Calculated properties

Crystal	Case	Functional	Remark	Result
In-Ga-Zn oxide (amorphous, 1:3:6 metal atomic ratio)	O atom (neighbours Zn at 1.82 Å (which has 4 O), Zn at 1.89 Å (4 O), Zn at 1.91 Å (4 O); 2.63 Å from the defect) at an O vacancy (charge +2; the missing O was bonded to 1 Ga and 2 Zn; nearest metals Zn at 1.9 Å, Ga at 2.4 Å, Zn at 2.5 Å, Ga at 2.8 Å and Zn at 3.6 Å)	LAK on r²SCAN geometries	such values missed their lab check; a learned potential made the glass	¹⁷O NMR quadrupolar coupling parameter C_Q 4.39 MHz; η (EFG) 0.13
In-Ga-Zn oxide (amorphous, 1:3:2 metal atomic ratio)	O atom (bonded to 2 Ga and 1 Zn; 2.59 Å from the defect) at an O vacancy holding one H (charge +1; as H on metal; the missing O was bonded to 3 Ga; nearest metals Ga at 1.7 Å, Ga at 2.0 Å, Ga at 2.2 Å, Ga at 3.5 Å and Ga at 3.5 Å)	HSE06 on r²SCAN geometries	such values missed their lab check; a learned potential made the glass	¹⁷O NMR quadrupolar coupling parameter C_Q 6.14 MHz